Compound; Space group; Case; Theory; tin Bader net charge at a total defect charge of +1 [e]
Ga7AlAs8; F-43m; Sn on Ga's site, an ordered alloy, on the 4a site with 4 As neighbours at a mean 2.46 Å; r²SCAN; 0.85